DFT results

| Compound | Case | Functional | Remark | Average position of the lowest minority-spin V d state in the conduction band above E_VBM [eV] | Bottom edge of the lowest V d level (minority spin) in the CB relative to the VBM [eV] | top of the lowest spin-minority V d-derived band in the CB, measured from the VBM [eV] | Occupation of the lowest minority-spin V d level in the conduction band [%] | V character of the lowest minority spin V d-derived conduction-band level [%] |
|---|---|---|---|---|---|---|---|---|
| V-doped 3C-SiC (F-43m) with 3.12% of the Si sites substituted (1.5×10²¹ cm⁻³) | periodic array of neutral dopants, at the undoped r2SCAN lattice, site symmetry -42m, no spin-orbit coupling | HSE06 on r²SCAN geometries | not checked against measurements; another form is close in energy, and other methods may prefer it | 3.15 | 3.13 | 3.16 | 0.0 | 29 |